Within DFT (r2SCAN), InGa2AlO6 [C2/c] is found to have an In RMS displacement per axis at 0 K of 0.033 Å, a Ga RMS displacement per axis at 0 K of 0.036 Å, an Al RMS displacement per axis at 0 K of 0.044 Å and an O RMS displacement per axis at 0 K of 0.052 Å. CNb2P MAX phase was studied in DFT (r2SCAN), where its Nb RMS displacement per axis at 0 K equals 0.032 Å, its C RMS displacement per axis at 0 K equals 0.052 Å and its P RMS displacement per axis at 0 K equals 0.042 Å. FeGeLa2O6 [P-1, triclinic] was studied in r2SCAN+U, where its La RMS displacement per axis at 0 K equals 0.034 Å, its Fe RMS displacement per axis at 0 K equals 0.039 Å, its Ge RMS displacement per axis at 0 K equals 0.033 Å and its O RMS displacement per axis at 0 K equals 0.060 Å. Within DFT (r2SCAN), Y6Al2SiS14 [P3] is found to have an Y RMS displacement per axis at 0 K of 0.042 Å, an Al RMS displacement per axis at 0 K of 0.052 Å, a Si RMS displacement per axis at 0 K of 0.047 Å and a S RMS displacement per axis at 0 K of 0.051 Å.